Computed values

## gaseous MoH2(SiH3)Cp
PBE0-D3(BJ)//ωB97X-D3(BJ) results
ΔE_ST (singlet minus triplet): 21.2 kJ mol⁻¹

## gaseous NiCl2(cod), cod: 1,5-cyclooctadiene
PBE0-D3(BJ) results
remark: a ground state's spin is unsure
E(singlet) − E(triplet): 51.2 kJ mol⁻¹

## gaseous Mo(CH3)Cl3
PW6B95-D3(BJ)//ωB97X-D3(BJ) results
remark: the singlet is spin-contaminated, so the true gap may be twice this
ΔE_ST (singlet minus triplet): 35.1 kJ mol⁻¹

## gaseous RhOCl(PF3)
r2SCAN-D4//ωB97X-D3(BJ) results
remark: the singlet is spin-contaminated, so the true gap may be twice this
ΔE_ST (singlet minus triplet): 24.8 kJ mol⁻¹

## gaseous [W(OMe)5]2
ωB97M(2)//PBE0-D3(BJ) results
remark: a ground state's spin is unsure
E(singlet) − E(triplet): -50.6 kJ mol⁻¹

## gaseous MoClI3
PBE0-D3(BJ)//ωB97X-D3(BJ) results
remark: the singlet is spin-contaminated, so the true gap may be twice this
ΔE_ST (singlet minus triplet): 33.7 kJ mol⁻¹

## gaseous Ni(SiH3)(acac), acac: acetylacetonate
r2SCAN-D4//ωB97X-D3(BJ) results
remark: the singlet is spin-contaminated, so the true gap may be twice this
ΔE_ST (singlet minus triplet): 31.2 kJ mol⁻¹

## gaseous Ru(C6H6)
r2SCAN-D4//ωB97X-V results
remark: the singlet is spin-contaminated, so the true gap may be twice this
ΔE_ST (singlet minus triplet): 37.4 kJ mol⁻¹

## gaseous CuOCl
PBE0-D3(BJ)//ωB97X-D3(BJ) results
remark: the singlet is spin-contaminated, so the true gap may be twice this
ΔE_ST (singlet minus triplet): 36.9 kJ mol⁻¹

## gaseous Co(acac)(C2H4)2, acac: acetylacetonato
ωB97M-V//PBE0-D3(BJ) results
remark: a ground state's spin is unsure
E(singlet) − E(triplet): 40.5 kJ mol⁻¹

## gaseous RhCl(CO)
PBE0-D3(BJ)//ωB97X-D3(BJ) results
remark: the singlet is spin-contaminated, so the true gap may be twice this
ΔE_ST (singlet minus triplet): 21.6 kJ mol⁻¹

## gaseous Mo(HCOO)(OH)Cl2
ωB97M-V//ωB97X-D3(BJ) results
remark: the singlet is spin-contaminated, so the true gap may be twice this
ΔE_ST (singlet minus triplet): 36.1 kJ mol⁻¹

## gaseous MoF4
r2SCAN-D4//ωB97X-D3(BJ) results
remark: the singlet is spin-contaminated, so the true gap may be twice this
ΔE_ST (singlet minus triplet): 48.9 kJ mol⁻¹

## gaseous Mo(OH)2F2
r2SCAN-D4//ωB97X-D3(BJ) results
remark: the singlet is spin-contaminated, so the true gap may be twice this
ΔE_ST (singlet minus triplet): 41.9 kJ mol⁻¹

## gaseous RuO(tmm)(CO)2, tmm: trimethylenemethane
PW6B95-D3(BJ)//ωB97X-D3(BJ) results
remark: the singlet is spin-contaminated, so the true gap may be twice this; a species has a lower, rearranged form
ΔE_ST (singlet minus triplet): 32.1 kJ mol⁻¹

## gaseous PtHF5
r2SCAN-D4//ωB97X-D3(BJ) results
remark: the singlet is spin-contaminated, so the true gap may be twice this; a species has a lower, rearranged form; strong spin-orbit coupling is left out
ΔE_ST (singlet minus triplet): 69.2 kJ mol⁻¹

## gaseous Mo(SiH3O)(OH)F2
ωB97M-V//ωB97X-D3(BJ) results
remark: the singlet is spin-contaminated, so the true gap may be twice this
ΔE_ST (singlet minus triplet): 33.0 kJ mol⁻¹

## gaseous Ni(CH3O)(acac), acac: acetylacetonate
r2SCAN-D4//ωB97X-D3(BJ) results
remark: the singlet is spin-contaminated, so the true gap may be twice this
ΔE_ST (singlet minus triplet): 26.2 kJ mol⁻¹

## gaseous Ni(CH3)Cp
r2SCAN-D4//ωB97X-D3(BJ) results
remark: the singlet is spin-contaminated, so the true gap may be twice this
ΔE_ST (singlet minus triplet): 29.3 kJ mol⁻¹

## gaseous Ru(acac)2, acac: acetylacetonato
ωB97M-V//PBE0-D3(BJ) results
E(singlet) − E(triplet): 56.6 kJ mol⁻¹

## gaseous CoCp(CO)(NH3)
PBE0-D3(BJ) results
remark: a ground state's spin is unsure
E(singlet) − E(triplet): 12.7 kJ mol⁻¹

## gaseous Ru(PhEt), PhEt: ethylbenzene
r2SCAN-D4//ωB97X-V results
remark: the singlet is spin-contaminated, so the true gap may be twice this
ΔE_ST (singlet minus triplet): 36.8 kJ mol⁻¹

## gaseous Ni(acac)2, acac: acetylacetonate
r2SCAN-D4//ωB97X-D3(BJ) results
remark: a ground state's spin is unsure
ΔE_ST (singlet minus triplet): -16.6 kJ mol⁻¹

## gaseous W(OH)2Cl2
PBE0-D3(BJ)//ωB97X-D3(BJ) results
remark: strong spin-orbit coupling is left out
ΔE_ST (singlet minus triplet): 34.7 kJ mol⁻¹